- InGa3Se3S [P3m1, no. 156], Cd substituting for Ga (site 1 of 3), x_Cd = 16.7%: vdW-DF-C09 calculated highest occupied to lowest unoccupied eigenvalue gap 0.000 eV
- L12 Fe3Ni: DFT (PBEsol) (remark: doubtful) D_calc 8.634 g/cm^3, mean nearest-neighbour (NN) spacing 2.487 Å, lattice constant a 3.517 Å, mean separation ⟨d⟩ between iron and its 12 closest neighbors 2.487 Å, mean separation ⟨d⟩ between nickel and its 12 closest neighbors 2.487 Å
- ScInN2 [P3m1, no. 156], (11-20) facet, 3.5 Å thick film: DFT (PBE) EA 2.90 eV
- YRu3B2 [P6/mmm, no. 191], Lu substituting for Y, x_Lu = 25%: r2SCAN meta-GGA lattice constant a 5.476 Å, length of lattice vector c 3.014 Å, ⟨d⟩ from the doped site to its 20 NNs 3.121 Å, lattice volume change on a per-atom basis -0.400 %
- Pd2As [P31m], Si substituting for As (site 1 of 2), 1 in 9: r2SCAN+rVV10 near-Fermi-level density of states (DOS, window half-width ≈ 0.4 eV) 0.462 states/eV per atom
- InGa3Sb3As [Amm2, no. 38], neutral interstitial Cu atom, 32-atom supercell: DFT-LDA calculated highest occupied to lowest unoccupied eigenvalue gap 0.000 eV
- GeSiP2, Se substituting for P (site 5 of 6) in a sheet, x_Se = 5.56%: PBE+D3 (remark: doubtful) workfunction 4.16 eV
- Fe2P-type Pt2Ge [P-62m, no. 189], (10-10) facet, 11.9 Å thick film: PW91 calculated bandgap 0.00 eV